Calculated properties

## hydroxylated (-111) surface of monoclinic HfO$_{2}$ with 2.3 terminal and 2.3 bridging OH groups per nm², Cr atom (in C5CrO5; bonded to 5 C, and to O of the surface) of the adsorbed product of the step Cr(CO)6 → Cr(CO)5* + CO, θ = 0.76 nm⁻²
HSE06 ΔSCF on r2SCAN+rVV10 geometries results
remark: its lab check passed, but had no case like this; its calibration, in a metal, may not carry over; the product may have lower forms; less sure for a transition metal in a compound
core-level Cr 2p3/2 binding energy (from the vacuum level of the adsorbate-free surface, calibrated to one measured line): 580.41 eV

## clean NiSi(010) (Pnma setting, b the shortest axis), Cr atom (bonded to 6 C) of intact adsorbed Cr(CO)6, θ = 0.89 nm⁻²
RPBE ΔSCF on r2SCAN+rVV10 geometries results
remark: its lab check passed, but had no case like this; the thin slab distorts; the surface is metastable, as it has a lower form; its calibration, in a metal, may not carry over; at best metastable, as a reacted form is lower; less sure for a transition metal in a compound
core-level Cr 2p3/2 binding energy (from the Fermi level, calibrated to one measured line): 574.51 eV